{"formula": "Zn-doped monoclinic ZrO2 (P21/c) with Zn on 3.12% of cation sites and charge-compensating vacancies on 1.56% of O sites", "case": "epitaxially strained to the (111) plane of the polar phase at +2% biaxial strain, in its own lowest-energy orientation, single Zr31ZnO63 SQS", "xc": "r²SCAN+rVV10", "volumetric mass density [g/cm3]": 5.962, "effective IR-active phonon frequency [1/cm]": 335}
{"formula": "La-doped monoclinic HfO2 (P21/c) with La on 12.5% of cation sites and charge-compensating vacancies on 3.12% of O sites", "case": "epitaxially strained to the (001) plane of the polar phase at -2% biaxial strain, in its own lowest-energy orientation, single Hf28La4O62 SQS", "xc": "r²SCAN+rVV10", "volumetric mass density [g/cm3]": 9.794, "effective IR-active phonon frequency [1/cm]": 324}
{"formula": "wurtzite GaN doped with 16.7% Lu on the cation sites", "case": "(0001) film, -2% biaxial strain, one Ga40Lu8N48 SQS", "xc": "r²SCAN+rVV10", "volumetric mass density [g/cm3]": 7.143, "effective polar phonon frequency normal to the c axis [1/cm]": 555, "effective polar phonon frequency along c [1/cm]": 514}
{"formula": "HfO2:Mg (Pca2₁, 3.12% cation-site substitution, 1.56% of O sites vacant for charge balance)", "case": "fully relaxed, single Hf31MgO63 SQS", "xc": "r²SCAN+rVV10", "volumetric mass density [g/cm3]": 10.293, "effective IR-active phonon frequency [1/cm]": 309}
{"formula": "polar orthorhombic (Pca21) ZrO2 with Ca on 3.12% of the cation sites and Mo on 3.12% of the cation sites", "case": "fully relaxed, single Zr30CaMoO64 SQS", "xc": "r²SCAN+rVV10", "volumetric mass density [g/cm3]": 5.948, "effective IR-active phonon frequency [1/cm]": 296}
{"formula": "Mo3 Si1", "sg": "Pm-3n, No. 223", "case": "randomly placed Si atoms on Mo sites, 6.2 defects per 100 lattice sites, i.e. 8% of the Mo sublattice", "xc": "GGA-PBEsol", "crystallographic density Dx [g/cm3]": 8.73, "volume change relative to the perfect crystal with the same number of lattice sites (uncertainty at least 0.5 percentage points) [%]": -0.3}
{"formula": "tetragonal (P42/nmc) Hf0.5Zr0.5O2", "case": "clamped to the polar phase's (001) plane at -2% biaxial strain, in its own lowest orientation, one quasi-random Hf16Zr16O64 cell", "xc": "r²SCAN+rVV10", "volumetric mass density [g/cm3]": 8.373, "effective IR-active phonon frequency [1/cm]": 184}
{"formula": "Ca and Ti co-doped wurtzite GaN (8.33% and 8.33% of cation sites, respectively)", "case": "(0001) film, -2% biaxial strain, one Ga40Ca4Ti4N48 SQS", "xc": "r²SCAN+rVV10", "volumetric mass density [g/cm3]": 5.731, "effective polar phonon frequency normal to the c axis [1/cm]": 552, "effective polar phonon frequency along c [1/cm]": 482}
{"formula": "wurtzite AlN doped with 50% Sc on the cation sites", "case": "(0001) film, -3% biaxial strain, one Al24Sc24N48 SQS", "xc": "r²SCAN+rVV10", "volumetric mass density [g/cm3]": 3.485, "effective polar phonon frequency normal to the c axis [1/cm]": 607, "effective polar phonon frequency along c [1/cm]": 485}
{"formula": "wurtzite AlN doped with 16.7% Sc on the cation sites", "case": "(0001) film, -1% biaxial strain, one Al40Sc8N48 SQS", "xc": "r²SCAN+rVV10", "volumetric mass density [g/cm3]": 3.377, "effective polar phonon frequency normal to the c axis [1/cm]": 656, "effective polar phonon frequency along c [1/cm]": 571}
{"formula": "Te-doped t-ZrO2 (P42/nmc, 12.5% Te on cation sites)", "case": "fully relaxed, single Zr28Te4O64 SQS", "xc": "r²SCAN+rVV10", "remark": "the tetragonal cell is distorted, and is tetragonal only on average", "volumetric mass density [g/cm3]": 6.123}
{"formula": "In and Y co-doped wurtzite AlN (16.7% and 16.7% of cation sites, respectively)", "case": "fully relaxed, single Al32In8Y8N48 SQS", "xc": "r²SCAN+rVV10", "volumetric mass density [g/cm3]": 4.488, "effective polar phonon frequency normal to the c axis [1/cm]": 562, "effective polar phonon frequency along c [1/cm]": 500}
{"formula": "Al5 Mo1", "sg": "R-3c, No. 167", "case": "randomly placed Al vacancies, 6.2 defects per 100 lattice sites, i.e. 8% of the Al sublattice", "xc": "GGA-PBEsol", "remark": "many defects may have changed form on relaxing", "crystallographic density Dx [g/cm3]": 4.11, "volume change relative to the perfect crystal with the same number of lattice sites (uncertainty at least 0.5 percentage points) [%]": -1.8}
{"formula": "ZrO2:Bi (Pca2₁, 6.25% cation-site substitution, 1.56% of O sites vacant for charge balance)", "case": "fully relaxed, single Zr30Bi2O63 SQS", "xc": "r²SCAN+rVV10", "volumetric mass density [g/cm3]": 6.275, "effective IR-active phonon frequency [1/cm]": 297}
{"formula": "monoclinic (P21/c) Hf0.5Zr0.5O2 with Si on 6.25% of the cation sites", "case": "clamped to the polar phase's (001) plane at -1% biaxial strain, in its own lowest orientation, one quasi-random Hf15Zr15Si2O64 cell", "xc": "r²SCAN+rVV10", "remark": "the monoclinic phase is strongly distorted", "volumetric mass density [g/cm3]": 7.715, "effective IR-active phonon frequency [1/cm]": 345}
{"formula": "P21/c Hf0.5Zr0.5O2 with 6.25% of the cations replaced by Ge and 6.25% by Ti", "case": "fully relaxed, single Hf14Zr14Ge2Ti2O64 SQS", "xc": "r²SCAN+rVV10", "volumetric mass density [g/cm3]": 7.655, "effective IR-active phonon frequency [1/cm]": 326}
{"formula": "tetragonal (P42/nmc) Hf0.5Zr0.5O2 with Y on 3.12% of the cation sites, Ga on 3.12% of the cation sites and compensating vacancies on 1.56% of the O sites", "case": "stress-free, one quasi-random Hf15Zr15YGaO63 cell", "xc": "r²SCAN+rVV10", "remark": "the tetragonal cell is distorted, and is tetragonal only on average", "volumetric mass density [g/cm3]": 8.098, "effective IR-active phonon frequency [1/cm]": 212}
{"formula": "wurtzite AlN doped with 33.3% Lu on the cation sites", "case": "(0001) film, -2% biaxial strain, one Al32Lu16N48 SQS", "xc": "r²SCAN+rVV10", "volumetric mass density [g/cm3]": 6.300, "effective polar phonon frequency normal to the c axis [1/cm]": 599, "effective polar phonon frequency along c [1/cm]": 520}
{"formula": "ZrO2:In (Pca2₁, 6.25% cation-site substitution, 1.56% of O sites vacant for charge balance)", "case": "fully relaxed, single Zr30In2O63 SQS", "xc": "r²SCAN+rVV10", "volumetric mass density [g/cm3]": 6.056, "effective IR-active phonon frequency [1/cm]": 303}
{"formula": "cerium-doped HfO2 in the polar Pca2_1 phase, Ce on 25% of cation sites", "case": "fully relaxed, single Hf24Ce8O64 SQS", "xc": "r²SCAN+rVV10", "volumetric mass density [g/cm3]": 9.484, "effective IR-active phonon frequency [1/cm]": 272}
{"formula": "Sr-doped monoclinic ZrO2 (P21/c) with Sr on 3.12% of cation sites and charge-compensating vacancies on 1.56% of O sites", "case": "epitaxially strained to the (001) plane of the polar phase at 0% biaxial strain, in its own lowest-energy orientation, single Zr31SrO63 SQS", "xc": "r²SCAN+rVV10", "volumetric mass density [g/cm3]": 5.817, "effective IR-active phonon frequency [1/cm]": 343}
{"formula": "polar orthorhombic (Pca21) HfO2 with Tb on 12.5% of the cation sites and compensating vacancies on 3.12% of the O sites", "case": "stress-free, one quasi-random Hf28Tb4O62 cell", "xc": "r²SCAN+rVV10", "volumetric mass density [g/cm3]": 10.116, "effective IR-active phonon frequency [1/cm]": 289}
{"formula": "solid Cu(C7H11N2)2 (C7H11N2 has SMILES CC([NH-])=CC1=NCCC1)", "case": "molecular solid, P-1, 2 f.u. per primitive cell", "xc": "rev-vdW-DF2", "mass per unit volume [g/cm3]": 1.492, "lowest optical phonon frequency at q = 0 [1/cm]": 29}
{"formula": "polar orthorhombic (Pca21) ZrO2 with Be on 3.12% of the cation sites and compensating vacancies on 1.56% of the O sites", "case": "(001) film at -2% biaxial strain, one quasi-random Zr31BeO63 cell", "xc": "r²SCAN+rVV10", "volumetric mass density [g/cm3]": 6.039, "effective IR-active phonon frequency [1/cm]": 302}
{"formula": "solid Sn(C6H11)3Cl (C6H11 has SMILES [CH-]1CCCCC1)", "case": "molecular crystal, space group P21/c, 4 formula units per primitive cell", "xc": "rev-vdW-DF2", "remark": "the crystal's structure is less sure, from a coarse mesh", "mass per unit volume [g/cm3]": 1.452, "length of the unique-axis lattice vector [Å]": 16.689}
{"formula": "Ca and Si co-doped wurtzite Al0.75Sc0.25N (2.08% and 2.08% of cation sites, respectively)", "case": "fully relaxed, single Al34Sc12SiCaN48 SQS", "xc": "r²SCAN+rVV10", "volumetric mass density [g/cm3]": 3.359, "effective polar phonon frequency normal to the c axis [1/cm]": 619, "effective polar phonon frequency along c [1/cm]": 515}
{"formula": "Hf0.5Zr0.5O2:Ba (Pca2₁, 6.25% cation-site substitution, 3.12% of O sites vacant for charge balance)", "case": "(111) film, -2% biaxial strain, one Hf15Zr15Ba2O62 SQS", "xc": "r²SCAN+rVV10", "volumetric mass density [g/cm3]": 8.265, "effective IR-active phonon frequency [1/cm]": 304}
{"formula": "wurtzite AlN doped with 33.3% La on the cation sites", "case": "(0001) film, +1% biaxial strain, one Al32La16N48 SQS", "xc": "r²SCAN+rVV10", "volumetric mass density [g/cm3]": 4.819, "effective polar phonon frequency normal to the c axis [1/cm]": 398, "effective polar phonon frequency along c [1/cm]": 374}
{"formula": "polar orthorhombic (Pca21) ZrO2 with Ce on 12.5% of the cation sites", "case": "(001) film at -2% biaxial strain, one quasi-random Zr28Ce4O64 cell", "xc": "r²SCAN+rVV10", "volumetric mass density [g/cm3]": 6.322, "effective IR-active phonon frequency [1/cm]": 301}
{"formula": "wurtzite AlN with B on 16.7% of the cation sites", "case": "(0001) film at -2% biaxial strain, one quasi-random Al40B8N48 cell", "xc": "r²SCAN+rVV10", "volumetric mass density [g/cm3]": 3.424, "effective polar phonon frequency normal to the c axis [1/cm]": 709, "effective polar phonon frequency along c [1/cm]": 536}
{"formula": "tetragonal (P42/nmc) ZrO2 with uncompensated O vacancies on 1.56% of the O sites", "case": "coherent with the polar phase's (001) plane at +2% biaxial strain, in its own energetically preferred orientation, Zr32O63 simulation cell", "xc": "r²SCAN+rVV10", "remark": "the tetragonal cell is distorted, and is tetragonal only on average", "volumetric mass density [g/cm3]": 5.786, "effective IR-active phonon frequency [1/cm]": 356}
{"formula": "solid Ga2(C4H10N2O2)(Me)4 (C4H10N2O2 has SMILES CN([O-])CCN(C)[O-])", "case": "molecular crystal, space group Pbcn, 4 formula units per primitive cell", "xc": "rev-vdW-DF2", "mass per unit volume [g/cm3]": 1.594, "shortest lattice parameter [Å]": 7.496, "intermediate unit cell dimension [Å]": 10.905, "largest of the lattice parameters a, b and c [Å]": 16.191}